Sr3Sc4O9 [R3] was studied in DFT-r2SCAN, where its calculated density equals 4.45 g/cm3 and its E_coh equals 6.48 eV atom⁻¹.
Within r²SCAN+rVV10, Li2CdBr4 [Cmmm] is found to have a calculated density of 4.41 g/cm3, an E_compound − E_competing phases of 6 meV atom⁻¹ and an E_coh of 2.94 eV atom⁻¹.
ZnSc8Hf7N16 [R-3m] was studied in DFT-r2SCAN, where its calculated density equals 8.64 g/cm3, its E_compound − E_competing phases equals 32 meV atom⁻¹, its E_coh equals 6.84 eV atom⁻¹ and its DOS at EF equals 0.18 per eV per atom.
Cu4ZnV2O8 [P-4] was studied in r²SCAN+U, where its calculated density equals 4.99 g/cm3 and its E_compound − E_competing phases equals 64 meV atom⁻¹.
Within DFT-r2SCAN, CoNi6Cu [P4/mmm] is found to have a calculated density of 9.25 g/cm3, an E_compound − E_competing phases of 23 meV atom⁻¹, an E_coh of 4.55 eV atom⁻¹ and a DOS at EF of 0.94 per eV per atom.
Au2SnSb [Pmmn] was studied in DFT-r2SCAN, where its calculated density equals 11.26 g/cm3, its E_compound − E_competing phases equals 30 meV atom⁻¹, its E_coh equals 3.22 eV atom⁻¹ and its DOS at EF equals 0.40 per eV per atom.
Within r²SCAN+rVV10, MgIn2As2Se2S2 [P-3m1] is found to have a calculated density of 4.63 g/cm3, an E_compound − E_competing phases of 47 meV atom⁻¹, an E_coh of 3.48 eV atom⁻¹ and a DOS at EF of 0.01 per eV per atom.
Within DFT-r2SCAN, Na4WO5 [P-1] is found to have a calculated density of 4.78 g/cm3, an E_compound − E_competing phases of 26 meV atom⁻¹ and an E_coh of 4.80 eV atom⁻¹.
Within DFT-r2SCAN, Ir6Sn5Bi [P-6] is found to have a calculated density of 13.36 g/cm3, an E_coh of 5.23 eV atom⁻¹ and a DOS at EF of 0.223 per eV per atom.
Within DFT-r2SCAN, CdZn2MoN4 [Pmn21] is found to have a calculated density of 6.28 g/cm3, an E_compound − E_competing phases of 40 meV atom⁻¹ and an E_coh of 3.85 eV atom⁻¹.
NaSbP2S6 [P21] was studied in DFT-r2SCAN, where its calculated density equals 2.79 g/cm3, its E_compound − E_competing phases equals 5 meV atom⁻¹ and its E_coh equals 3.33 eV atom⁻¹.
VMo2 [P-3m1] was studied in DFT-r2SCAN, where its calculated density equals 9.09 g/cm3, its E_compound − E_competing phases equals 14 meV atom⁻¹, its E_coh equals 5.43 eV atom⁻¹ and its DOS at EF equals 0.52 per eV per atom.
In3GeO6 [Cmc21] was studied in DFT-r2SCAN, where its calculated density equals 6.58 g/cm3, its E_compound − E_competing phases equals 131 meV atom⁻¹, its E_coh equals 4.48 eV atom⁻¹ and its DOS at EF equals 0.10 per eV per atom.
Within DFT-r2SCAN, Ni2Be [I4/mcm] is found to have a calculated density of 7.55 g/cm3, an E_compound − E_competing phases of 88 meV atom⁻¹, an E_coh of 4.59 eV atom⁻¹ and a DOS at EF of 0.64 per eV per atom.
Hf5Nb2N7 [P-1] was studied in DFT-r2SCAN, where its calculated density equals 12.22 g/cm3, its E_coh equals 7.28 eV atom⁻¹ and its DOS at EF equals 0.307 per eV per atom.
Within DFT-r2SCAN, SmReCo [Imma] is found to have a calculated density of 12.32 g/cm3 and a DOS at EF of 0.82 per eV per atom.